First-principles data

| formula | system | method | remark | result |
|---|---|---|---|---|
| interstitial H near the interface of SiO2 on Si(001) (model 2) | 7.0 Å into the Si from interface 2, bonded to 2 Si at charge +1, bonded to 1 Si at charge -1 | TASK | one site in one model; its depth differs with its charge; the same calculation in HSE06 missed its lab check | trap energy ET − EV for the +1/-1 transition, referenced to the Si valence band 0.62 eV |
| interstitial Si near the interface of HfO2/SiO2 on Si(001) | 2.2 Å into the amorphous SiO2 from interface 2, the first interface of SiO2 with HfO2, bonded to 4 O at charge +2, bonded to 2 O at charge 0 | r²SCAN | one site in one model; includes a wider rearrangement of the stack; the defect moves or rebonds away from this site; not converged with the cell's size; its depth differs with its charge; the same calculation in HSE06 missed its lab check | trap energy ET − EV for the +2/0 transition, referenced to the Si valence band 0.54 eV |